| Crystal | Space group | System | Method | Remark | Surface energy [J/m²] |
|---|---|---|---|---|---|
| Ba2TaSbO6 | R3 | (11-20) surface | r²SCAN | - | 0.38 |
| InBH<sub>4</sub>(210) slab | P4<sub>2</sub>/nmc | - | r²SCAN | - | 0.02 |
| Mg<sub>3</sub>(PO<sub>4</sub>)<sub>2</sub>(210) slab | P2<sub>1</sub>/c | - | r²SCAN | - | 0.78 |
| MgPt2Al2 | P-3m1 | (02-21) surface | r²SCAN | - | 1.30 |
| PtTl<sub>2</sub>(11-22) slab | P6<sub>3</sub>/mmc | - | r²SCAN | - | 0.16 |
| Zr<sub>3</sub>NbO(100) slab | Pm-3m | - | r²SCAN | - | 1.73 |
| HfAu(111) slab | Cmcm | - | r²SCAN | - | 1.52 |
| Ir<sub>2</sub>Si<sub>3</sub>S<sub>3</sub>(0001) slab | R-3 | - | r2SCAN+rVV10 | - | 1.24 |
| Ta<sub>6</sub>WN<sub>7</sub>(21-30) slab | P-6 | - | r²SCAN | - | 3.03 |
| KHTe<sub>2</sub>O<sub>6</sub>F<sub>2</sub>(01-1) slab | P1 | - | r2SCAN+rVV10 | may be polar | 0.42 |
| NaGaGeO<sub>4</sub>(123) slab | I-4 | - | r²SCAN | perhaps lowered by a distortion | 1.11 |
| zinc blende CdSe(100) slab | - | - | r²SCAN | - | 0.47 |
| ordered ScAs<sub>0.5</sub>P<sub>0.5</sub>(001) slab | I4<sub>1</sub>/amd | - | r²SCAN | - | 0.78 |
| Sr<sub>8</sub>Sb<sub>5</sub>Br(121) slab | I-4 | - | r2SCAN+rVV10 | perhaps lowered by a distortion | 0.72 |
| La6AgBi5 | C2/m | (10-1) surface | r²SCAN | - | 0.52 |
| ordered Mg<sub>0.5</sub>Zn<sub>0.5</sub>O(110) slab | Pmc2<sub>1</sub> | - | r²SCAN | - | 1.30 |
| antiperovskite La<sub>3</sub>InN(100) slab | - | - | r²SCAN | - | 0.88 |
| C40 VSi<sub>2</sub>(11-20) slab | P6<sub>2</sub>22 | - | r²SCAN | - | 2.22 |
| CsBaSr<sub>2</sub>Mg<sub>7</sub>Al<sub>9</sub>N<sub>16</sub>(100) slab | P1 | - | r²SCAN | may be polar | 1.42 |
| NiSnGe<sub>2</sub>As<sub>4</sub>(112) slab | I-42m | no spin | r2SCAN+rVV10 | - | 0.69 |
| Zr<sub>4</sub>Pt<sub>2</sub>C<sub>3</sub>(0001) slab | P-3m1 | - | r²SCAN | - | 0.96 |
| Zr2Fe3Pd | R-3m | (21-31) surface | r²SCAN | - | 2.27 |
| Mg<sub>2</sub>VB<sub>5</sub>(150) slab | Cmcm | - | r²SCAN | - | 2.16 |
| BiSbTeSe<sub>2</sub>(11-20) slab | R3m | - | r2SCAN+rVV10 | - | 0.52 |